First-principles data

Q: What does DFT-LDA give for SrB2PtO6 (space group R-3)?
A: The hole mass (harmonic mean over directions) is 2.090 m_e.

Q: What does PBEsol+D3(BJ) give for rhombohedral CdUO4 (+4.5% biaxial strain in the (0001) plane)?
A: The hole mass (harmonic mean over directions) is 1.881 m_e, the energy relative to the unstrained cell is 28.86 meV/atom and the mean in-plane stress, positive in tension is 7.714 GPa.